First-principles data

Co1 N2 Sr2 (C2/m)
functional: DFT (r2SCAN)
electron effective mass: 1.30 m₀

Br1 Cl2 Cs3 (P-3m1)
functional: r²SCAN+rVV10
electron effective mass: 0.41 m₀

Bi1 K3 O6 Y2 (C2/m)
functional: DFT (r2SCAN)
electron effective mass: 4.40 m₀

Ac1 Fe1 O6 Te1 (P-31c)
functional: r²SCAN+U
electron effective mass: 6.70 m₀

Al1 S3 Te1 (P2₁/c)
functional: r²SCAN+rVV10
electron effective mass: 0.25 m₀

gamma-manganese selenide
functional: DFT (r2SCAN)
electron effective mass: 2.10 m₀

CsK2In3Br6 (C2/m)
functional: r²SCAN+rVV10
electron effective mass: 0.62 m₀

Ni1 O2 Se1 (P1)
functional: r²SCAN+U
electron effective mass: 4.30 m₀